Computed values

According to r²SCAN+rVV10, triclinic C11H7Cl3N2O in P-1 has an electrons per atom (filled shells, N 2p) of 3.6, a band centre from the valence band top (filled shells, N 2p) of -4.66 eV, an electrons per atom (filled shells, Cl 3p) of 5.0 and a band centre from the valence band top (filled shells, Cl 3p) of -3.41 eV.

According to r2SCAN, rhombohedral Eu6ReO12 in R-3 has an electrons per atom (filled shells, Eu 5d) of 1.1, a band centre from the Fermi level (filled shells, Eu 5d) of -3.73 eV, an electrons per atom (filled shells, Eu 4f) of 6.3, a band centre from the Fermi level (filled shells, Eu 4f) of -1.10 eV, an electrons per atom (filled shells, Re 5d) of 3.8 and a band centre from the Fermi level (filled shells, Re 5d) of -6.71 eV.

At the r²SCAN+rVV10 level, triclinic C9H17NO2 in P-1 shows an electrons per atom (filled shells, N 2p) of 4.1 and a band centre from the valence band top (filled shells, N 2p) of -4.87 eV.

At the r²SCAN+rVV10 level, rhombohedral RhTe6Cl3 in R-3c shows an electrons per atom (filled shells, Cl 3p) of 5.5 and a band centre from the valence band top (filled shells, Cl 3p) of -2.70 eV.

According to r²SCAN+rVV10, triclinic KSnSe3 in P-1 has an electrons per atom (filled shells, K 3p) of 6.0, a band centre from the valence band top (filled shells, K 3p) of -13.65 eV, an electrons per atom (filled shells, Sn 5s) of 1.2, a band centre from the valence band top (filled shells, Sn 5s) of -7.81 eV, an electrons per atom (filled shells, Sn 5p) of 2.1 and an electrons per atom (filled shells, Se 4p) of 4.6.

According to r²SCAN+U, perovskite RbCuF3 in I4/mcm has an electrons per atom (filled shells, Rb 4p) of 6.0, a band centre from the valence band top (filled shells, Rb 4p) of -7.57 eV, an electrons per atom (filled shells, Cu 3d) of 9.1, a band centre from the valence band top (filled shells, Cu 3d) of -2.69 eV, an electrons per atom (filled shells, F 2p) of 5.8 and a band centre from the valence band top (filled shells, F 2p) of -2.39 eV.

According to r²SCAN+rVV10, monoclinic C2H10N2OS3W in P21/c has an electrons per atom (filled shells, N 2p) of 3.9, a band centre from the valence band top (filled shells, N 2p) of -8.15 eV, an electrons per atom (filled shells, H 1s) of 0.6, a band centre from the valence band top (filled shells, H 1s) of -7.06 eV, an electrons per atom (filled shells, W 5d) of 4.2 and a band centre from the valence band top (filled shells, W 5d) of -3.25 eV.

At the r2SCAN level, monoclinic RhPd3B2 in C2/m shows an electrons per atom (filled shells, Rh 4d) of 8.2, a band centre from the Fermi level (filled shells, Rh 4d) of -3.29 eV, an electrons per atom (filled shells, Pd 4d) of 9.2, a band centre from the Fermi level (filled shells, Pd 4d) of -3.49 eV, an electrons per atom (filled shells, B 2p) of 2.3 and a band centre from the Fermi level (filled shells, B 2p) of -4.79 eV.

At the r2SCAN level, monoclinic BaPd4As6 in C2/c shows an electrons per atom (filled shells, Ba 5p) of 6.0, a band centre from the Fermi level (filled shells, Ba 5p) of -13.75 eV, an electrons per atom (filled shells, Pd 4d) of 9.1, a band centre from the Fermi level (filled shells, Pd 4d) of -3.62 eV, an electrons per atom (filled shells, As 4s) of 1.7 and a band centre from the Fermi level (filled shells, As 4s) of -11.13 eV.

At the r2SCAN level, tetragonal K6PbO5 in I4mm shows an electrons per atom (filled shells, K 3p) of 6.0, a band centre from the valence band top (filled shells, K 3p) of -12.97 eV, an electrons per atom (filled shells, Pb 6s) of 1.2, a band centre from the valence band top (filled shells, Pb 6s) of -6.60 eV, an electrons per atom (filled shells, Pb 6p) of 1.0 and a band centre from the valence band top (filled shells, Pb 6p) of -2.10 eV.

According to r2SCAN, ZrOsP in P-62m has an electrons per atom (filled shells, Zr 4d) of 3.2, a band centre from the Fermi level (filled shells, Zr 4d) of -3.26 eV, an electrons per atom (filled shells, Os 5d) of 7.0, a band centre from the Fermi level (filled shells, Os 5d) of -3.10 eV, an electrons per atom (filled shells, P 3p) of 3.6 and a band centre from the Fermi level (filled shells, P 3p) of -5.40 eV.

At the r2SCAN level, tetragonal ScPS in P4/nmm shows an electrons per atom (filled shells, Sc 3d) of 1.8, an electrons per atom (filled shells, P 3p) of 3.5, an electrons per atom (filled shells, S 3p) of 4.7 and a band centre from the Fermi level (filled shells, S 3p) of -3.05 eV.